First-principles data

When the gas-phase reaction e + PH3 → PH2 + H⁺ + 2e is calculated with CCSD(T)//ωB97X-D3(BJ) (remark: not checked against measurements), the 0 K thermochemical limit for the reaction is 17.07 eV.

When the reaction GeH3SiH3(g) + H* → GeH3* + SiH4(g) (exchange with a surface group; the molecule's Ge atom gives one of its own H atoms to the leaving group, and takes the surface's) at a surface Ge atom next to Ge on 2×1-reconstructed silicon (001) surface passivated with hydrogen (computational cell spanning 2.36 nm^2) is calculated with r²SCAN+rVV10, the length of the new Ge-Ge bond in the product is 2.42 Å and the product bond length r(Ge–H) for the newly formed bond is 1.53 angstrom.

We ran LDA on r²SCAN+rVV10 geometries on a free-standing (001) film of 6 cation layers cut from polar orthorhombic (Pca21) ZrO2 (polar axis c, with 1 HCl taken up on each face per 27 Å² cell, faces named by its polarization as cut) (remark: not checked against measurements; the film left that phase as it relaxed, and what it became depends on the search) and found that its slab energy in excess of the bulk crystal and free HCl at 0 K, divided by the total area of both surfaces is 0.660 J m⁻² and its formation energy relative to monoclinic P21/c bulk and gas-phase HCl at 0 K is 223.3 meV per cation.

When an O atom (bonded to 1 Ga and 2 Zn; 2.82 Å from the defect) at interstitial H (charge -1; as H on metal; nearest metals Zn at 1.6 Å, Ga at 2.6 Å, Zn at 2.6 Å, Zn at 3.0 Å and Ga at 3.1 Å) in gallium zinc oxide (amorphous, 1 Ga per 1 Zn) is calculated with HSE06 on r²SCAN geometries (remark: such values missed their lab check; a learned potential made the glass; usually not the lowest form at this charge), the ¹⁷O quadrupole coupling constant (C_Q) is 4.43 MHz.

We ran RPBE on Ga diffusion along the Σ5 (310)[001] symmetric tilt grain boundary in fcc Au (remark: the same calculation in r2SCAN missed its lab check) and found that its relative stability of substitutional Ga (energy above the lowest-energy Ga state there) is 0.00 eV, its excess energy of the Ga_Au–V_Au defect complex over the most favorable Ga state there is 0.21 eV and its energy difference between the Ga interstitial or interstitialcy and the most stable state of Ga there is 0.22 eV.

When the Σ53 (950)[001] symmetric tilt grain boundary in bcc Mo is calculated with RPBE (remark: not checked against measurements), the work of separation per unit area is 3.81 J m⁻².

When one Kr atom in Si30C10O55H30 model of organosilicate glass (SiCOH) with a methyl-to-silicon ratio of 1:3 (diffusion bottleneck in a single cell, its center 1.23 Å from the closest atom of the guest-free glass, closest contact d(Kr–H) = 2.73 Å) is calculated with r²SCAN on r²SCAN+rVV10 geometries (remark: not checked against measurements; the glass is a bond-switching model), the E_TS − E_gas for permeation (TS: highest point of the easiest path through the glass, gas: free-gas reference state) is 0.98 eV and the diffusion activation energy E_D (maximum along the most favourable pathway through the glass, measured from the most stable site) is 1.07 eV.

We ran DFT-HSE06 on zinc in an interstitial position (Zn_i) in rutile TiO2 (remark: a lower state may be missing; this method missed its lab check on levels) and found that its full width at half maximum of the emission band at 300 K for hole capture at charge +1 is 0.67 eV.

We ran r²SCAN with HSE06 band edges on substitutional boron on the nitrogen site (B_N) in anosovite-type Ta3N5 (at the 4c position, 4 × Ta at ⟨d⟩ = 2.14 Å) (remark: a charge may not be stable) and found that its transition level ε(2-/0) measured from the VBM is 2.10 eV and its transition level ε(2-/0) measured down from the CBM is 0.17 eV.

When the aqueous cleavage of the Si-C bond of Si(OH)3-CH2OH (a cluster model of a low-k film, as made or after a plasma) by water (extra explicit H2O: 3, medium: pure water, mechanism: associative) is calculated with PBE0-D3(BJ)/SMD//B3LYP-D4 (remark: this method missed its lab check; the change with temperature is unreliable), the log10 of the reaction rate per bond in 1/s from the Eyring equation for pure water at 80 °C is -13.7 and the log10 of the reaction rate per bond in 1/s from the Eyring equation for pure water at 160 °C is -10.5.

We ran ωB97M-V with measured sublimation enthalpies and rev-vdW-DF2's formation energy of the solid on the reaction Sc(Me-amd)3(g) + 3 [Al(CH3)2Cl]2(g) → Al3Sc(s) + 3 Al(CH3)Cl2(g) + 3 CH3CHNCH3(g) + 9/2 C2H4(g) + 3 HCN(g) + 6 H2(g) (Me-amd: N,N'-dimethylacetamidinate) (remark: this method missed its lab check) and found that its ΔH(298 K) of reaction is 16.54 eV.

When the reaction [C2H3O2]* + HfCl4 → Cl* + [C2H3O2]HfCl3 at a full inhibitor layer of acetic acid (bound by AcOH + OH* → C2H3O2* + H2O; 3.4 per nm²) on amorphous WO3 with 4.1 OH per nm² (a model of tungsten's native oxide) (1.46 nm² cell) is calculated with HSE06-D3(BJ)//r²SCAN+rVV10 (remark: not checked against measurements; one patch of a glass that a learned potential made), the ΔE, separated reactants → adsorbed products is -0.94 eV and the ΔE_rxn (separated reactants → separated products) is -0.13 eV.

When an In atom (bonded to 6 O; 3.93 Å from the defect) at an O vacancy holding two H (charge 0; as two H on metals; the missing O was bonded to 2 In and 2 Ga; nearest metals Ga at 1.8 Å, In at 2.1 Å, Ga at 2.4 Å, In at 2.5 Å and In at 3.6 Å) in amorphous InGaZnO4 (cooled at 270 K/ps) is calculated with HSE06 on r²SCAN geometries (remark: such values missed their lab check, which had only other elements; a learned potential made the glass), the C_Q (e²qQ/h) of ¹¹⁵In is 257 MHz.

We ran rev-vdW-DF2 on the reaction Ru(cod)* → Ru* + cod* on Ru(0001) (cod: 1,5-cyclooctadiene) (remark: this method missed its lab check; DFT didn't follow the whole path) and found that its E_TS − E_IS, with the adsorbed reactant as initial state is 1.40 eV.

When an In atom (bonded to 5 O at 2.09 to 2.25 Å) in amorphous phase of In-Ga-Zn-O with 10:1:1 cation stoichiometry (non-defective cell, melt-quench realization 4) is calculated with LAK on r²SCAN geometries (remark: such values missed their lab check, which had only other elements; a learned potential made the glass), the C_Q (e²qQ/h) of ¹¹⁵In is 341 MHz.

When the reaction Si-O + HCl → Si-Cl + H-O of one molecule with one Si-O bond in OSG (SiCOH) with one methyl group per Si atom (modeled as Si22C22O33H66) (for one representative 1.63 Å Si–O bond, attacked Si coordinated by 3 O and 1 C, leaving O by 2 Si, Si–O–Si angle 145°) is calculated with rev-vdW-DF2 on r²SCAN+rVV10 geometries (remark: not checked against measurements; the glass is a bond-switching model), the encounter complex energy relative to the infinitely separated molecule and glass is -0.50 eV.

We ran PBE0-D3(BJ)//ωB97X-D3(BJ) on the gas-phase dissociative ionization e⁻ + BMe(OMe)2 → B(OMe)2⁺ + CH3 + 2 e⁻ (remark: not checked against measurements) and found that its 0 K thermochemical limit for the reaction is 10.48 eV.

When gaseous RhCp(C2H4)(CO) (name: carbonyl(cyclopentadienyl)(ethylene)rhodium) is calculated with ωB97X-D3(BJ), the energy of zero-point vibrations is 4.044 eV.

When the reaction HCl(g) → HCl(surface, split or whole) on initially bare a-Al2O3 with 2.7 HCl adsorbed per nm² (in-plane supercell area: 1.11 nm2) is calculated with RPBE//r²SCAN+rVV10 (remark: not checked against measurements; a rebuilt layer, which a real surface needn't reach; one patch of a glass that a learned potential made), the ΔE_r averaged over coverage from 0 to this value is -1.48 eV and the coverage-averaged reaction energy, 0.9 nm⁻² → this coverage is -1.19 eV.

When SiClF* → SiF* + Cl* on Ni/Si-terminated NiSi(111) is calculated with optB88-vdW//rev-vdW-DF2 (remark: the same calculation in rev-vdW-DF2 missed its lab check; no saddle, as the path falls straight to the products), the E_max(proposed path) − E(adsorbed reactant) is 0.30 eV.

We ran RPBE on Si substituting for Al at the metastable form of the coincidence interface of IrAl(110) with O-terminated α-quartz SiO2(0001) (1 solute per 1.27 nm², 10:6 surface unit cell match, twist angle 0°, SiO2 strain 1.4% and -0.6%) (remark: not checked against measurements; an idealized interface, with no sites tried inside the SiO2; the partner has distorted; the clean interface may be only metastable) and found that its energy change on moving the solute from a substitutional site in bulk IrAl to the most stable segregation site is -1.25 eV.

We ran ωB97M-V//ωB97X-D3(BJ) on neutral loss of NH2 on electron ionization of gaseous Rh(NH2)(OAc)2 (products: Rh(OAc)2⁺ + NH2 + 2 e⁻) (remark: not checked against measurements; a ground state's spin is unsure) and found that its 0 K thermochemical limit for the reaction is 10.40 eV.

We ran DFT-HSE06 on a bismuth substitutional (Bi_Si) in diamond cubic Si (chemical potentials referenced to the elemental phases) (remark: not checked against measurements) and found that its defect formation energy at mid-gap is 1.37 eV, its q minimizing the formation energy E_f(q) at E_F = E_g/2 above the VBM is 1 e and its ΔE_f(q = +1) with the Fermi energy at the VBM is 0.80 eV.

When the initial uptake of (cyclopentadienyl)tris(dimethylamido)hafnium after the inhibitor pivalic acid (100 Pa; a layer with a one-molecule gap in each cell wherever it stays) on clean Cu(111) surface versus an a-SiO2 surface with 4.1 OH groups per nm² (p_precursor = 10 Pa) is calculated with transition-state theory on rev-vdW-DF2//r²SCAN+rVV10 (no better than guessing on published processes) (remark: this method missed its lab check on sticking probabilities; first steps on ideal surfaces, not a film's selectivity; one patch of a glass that a learned potential made; the slab has a lower form; this approach missed its lab check on selectivity; uptake on Cu(111) is rough; uptake on SiO2 is rough), the base-10 logarithm of the uptake rate on Cu(111) relative to SiO2 at 150 °C is -4.7.